Calculated properties

HSE06//r²SCAN+rVV10 gives the reaction OH(surface) + 1/2 Cl2(g) → Cl(surface) + 1/2 O2(g) + 1/2 H2(g) on α-quartz SiO2(0001) with 9.7 geminal silanols per nm², after replacing 3.5 OH per nm² by Cl (cell area 1.44 nm²) (remark: not checked against measurements) a mean reaction energy (from zero up to this coverage) of 2.12 eV.
RPBE//rev-vdW-DF2 predicts that atomic F adsorbed on Si-terminated ZrSi2(021) (axes c < a < b) (remark: the same calculation in rev-vdW-DF2 missed its lab check on binding energies) has a harmonic free energy of adsorption at 10 Pa (200 °C) of -3.83 eV, a harmonic free energy of adsorption at 10 Pa (300 °C) of -3.62 eV and a harmonic free energy of adsorption at 10 Pa (400 °C) of -3.40 eV.
rev-vdW-DF2 predicts that BH3 adsorbate on a clean NiAl(110) substrate (undissociated, 1.08 molecules/nm²) (remark: the same calculation in r2SCAN+rVV10 missed its lab check; counts from the monomer, though the vapour can be largely dimers) has an adsorption energy (negative if bound) of -1.66 eV.
RPBE gives silver at the Σ13 (431)[-111] symmetric tilt boundary of face-centered cubic Cu (areal solute density 1/0.98 nm⁻²) (remark: only its sign in r2SCAN was checked against measurements) a Rice-Wang change in the work of separation per solute atom (negative if embrittling) (solute left where the cleavage finds it) of 0.03 eV.
PBEsol ΔSCF on r²SCAN+rVV10 geometries predicts that a C atom (bonded to 3 H and N, and to Rh of the surface) of intact adsorbed Ta(NMe2)5 on bare Rh(111) (coverage 1.01 per nm²) (remark: not checked against measurements; at best metastable, as a reacted form is lower) has a core-level C 1s binding-energy shift (relative to C bonded to 3 H and N in gaseous Ta(NMe2)5, after adding the adsorbate-free surface's work function) of -0.44 eV.
DD-PBE0 on HSE06 geometries predicts that Cr at the Zn position in zincite (ZnO) (charge +2, spin 1, about C3v symmetry, nucleus: Zn with 4 O at 1.94 to 2.11 Å, 3.27 Å from the atom with the most spin, mean of 9 alike) (remark: the isotropic part lacks core polarization) has an isotropic ⁶⁷Zn hyperfine coupling a of 2.38 MHz and an axial ⁶⁷Zn hyperfine coupling b (A∥ = a + 2b) of 0.23 MHz.
r2SCAN predicts that an O atom (bonded to 2 Ga and 1 Zn; 3.36 Å from the defect) at interstitial H (charge -1; as a hydroxyl; nearest metals Zn at 2.4 Å, Ga at 2.5 Å, Ga at 2.5 Å, In at 2.7 Å and Zn at 3.2 Å) in amorphous InGaZnO4 (remark: not checked against measurements; a learned potential made the glass; metals trap two of the electrons, and in HSE06 such forms are almost never as stable as charge +1; includes a lasting rearrangement of the glass; without the cell's charged background, about 0.2 eV higher per unit of positive charge; with the core hole its sign may differ) has an initial-state O 1s binding-energy shift (relative to its element's mean in the defect-free film) of 0.13 eV and an initial-state O 1s binding-energy shift (relative to the same atom without the defect) of 0.06 eV.
harmonic transition-state theory on optB88-vdW//rev-vdW-DF2 predicts that the formation of CH2CH* and H* from adsorbed CH3CH on (010)-oriented ScSi with Sc/Si surface termination (Miller indices for c < a < b) (remark: the same calculation in rev-vdW-DF2 missed its lab check on barriers) has a log10 of the forward rate constant in s⁻¹ (200 °C) of 9.1, a log10 of the forward rate constant in s⁻¹ (300 °C) of 9.7, a log10 of the forward rate constant in s⁻¹ (400 °C) of 10.1 and a log10 of the backward rate constant in s⁻¹ (300 °C, per site at unit coverages) of 5.0.
LAK on r²SCAN geometries gives a Zn atom (bonded to 4 O; 3.14 Å from the defect) at interstitial H (charge +1; as a hydroxyl; nearest metals Ga at 2.4 Å, Ga at 2.6 Å, In at 2.8 Å, Zn at 3.1 Å and In at 3.3 Å) in amorphous In-Ga-Zn-O (In:Ga:Zn = 1:1:2) (remark: such values missed their lab check; a learned potential made the glass) a quadrupole coupling C_Q of ⁶⁷Zn of -24.9 MHz.
harmonic transition-state theory on r²SCAN+rVV10//rev-vdW-DF2 predicts that the loss of one H atom from adsorbed CH3CH2CH3 to the Co(0001) surface, leaving CH3CH2CH2* and H* (remark: the same calculation in rev-vdW-DF2 missed its lab check on barriers) has a log10 of the forward rate constant in s⁻¹ (200 °C) of 3.4, a log10 of the forward rate constant in s⁻¹ (300 °C) of 4.8, a log10 of the forward rate constant in s⁻¹ (400 °C) of 5.9, a log10 of the backward rate constant in s⁻¹ (300 °C, per site at unit coverages) of 3.8 and a log10 of the reaction probability per collision from the gas (300 °C) of -6.7.
RPBE predicts that interstitial O at the asymmetric 33.6° grain boundary (-2 -13 5)/(-3 -3 2) (Σ33) in bcc Mo (site ranked 1 of 90 from the most stable by a learned potential, 0.72 solute atoms per nm²) (remark: not checked against measurements) has a segregation energy from its most stable site in bulk Mo (negative if bound) of -2.38 eV.
ωB97M-V//PBE0-D3(BJ) gives the gas-phase reaction SbF → Sb + F a bond dissociation enthalpy at 298 K of 405.8 kJ/mol, a Gibbs energy of reaction at 298 K and 1 bar of 376 kJ/mol, a Gibbs energy of reaction at 500 K and 1 bar of 356 kJ/mol and a Gibbs energy of reaction at 700 K and 1 bar of 336 kJ/mol.
RPBE//rev-vdW-DF2 predicts that the elementary step Al(C2H5)3Cl* + CoCl* → Al(C2H5)2Cl* + Co(C2H5)Cl* on Al/Co-terminated CoAl(110) (remark: this method puts whole depositions too far uphill; the program warned about an electronic state) has a reaction energy (each species adsorbed separately) of -0.73 eV.
TASK predicts that a Si dangling bond (backed by two N and one O) near the interface of SiO2 on Si3N4 (depth in a-Si3N4 = 0.7 Å, relative to interface 2) (remark: one site in one model; its depth differs with its charge; the same calculation in HSE06 missed its lab check) has an effective correlation energy U (charge 0) of 0.50 eV.
HSE06 gives Ca at the Ta position in B-Ta2O5 (No. 15) a distance from the Ca atom to its nearest neighbour, O (charge -1) of 2.12 Å, a displacement of the Ca atom from the lattice site (charge -1) of 0.32 Å, a distance from the Ca atom to its nearest neighbour, O (charge -2) of 2.16 Å, a displacement of the Ca atom from the lattice site (charge -2) of 0.13 Å, a distance from the Ca atom to its nearest neighbour, O (charge -3) of 2.14 Å and a displacement of the Ca atom from the lattice site (charge -3) of 0.09 Å.
r²SCAN+rVV10 gives hydroxylated monoclinic ZrO2(-111), with 4.5 bridging OH per nm², after adsorbing 0.8 HF per nm² (1.33 nm² cell) (remark: a rebuilt layer, which a real surface needn't reach) a mean Bader charge before the modification (surface Zr bonded to 1 F of the added atoms) of 2.67 e, a mean Bader charge after the modification (surface Zr bonded to 1 F of the added atoms) of 2.70 e, a mean length of the intact back bonds to O before the modification (surface Zr bonded to 1 F of the added atoms) of 2.177 Å and a mean length of the intact back bonds to O after the modification (surface Zr bonded to 1 F of the added atoms) of 2.180 Å.